Computed values

r2SCAN on r2SCAN+rVV10 geometries gives a surface Mo atom (bonded to 10 Mo, and to Cl of the adsorbate; level with the adsorbate-free surface's top heavy atom; one of 7 alike) beside the adsorbed product of the step WCl5 → WCl4* + Cl* on bare Mo(110) (coverage 0.89 per nm²) (remark: the product may have lower forms) a ground-state partial charge on Mo from Bader analysis of 0.04 e, a Bader charge of Mo with the core hole (hole charge included) of -0.38 e and a range of initial-state Mo 3d5/2 core-level shifts among like atoms (max − min) of 0.30 eV.